Simulation summary

hydroxylated α-cristobalite SiO<sub>2</sub>(101) (single silanols, 4.9 OH/nm²), band of the Sn-O stretch of OH bonded to Hf and Sn (one mode per cell) at the reacting site after the step Sn-O-H* + HfCl4 → Sn-O-HfCl3* + HCl (earlier: SnCl4 binds at O-H and loses Cl as HCl, then H2O replaces the grafted group's Cl with OH, releasing HCl (three times)), 1.6 nm² supercell by rev-vdW-DF2 (remark: not checked against measurements; the product may have lower forms; less sure, as it couples to atoms that were held) → infrared intensity I<sub>⊥</sub> (per cell, field perpendicular to the surface plane) 0.5 km/mol